First-principles data

compound, symmetry, case, theory, ionization potential (IP) [eV]
trigonal CSi3, P3m1, "(11-20) facet, 6.7 Å thick", DFT (LDA), 4.79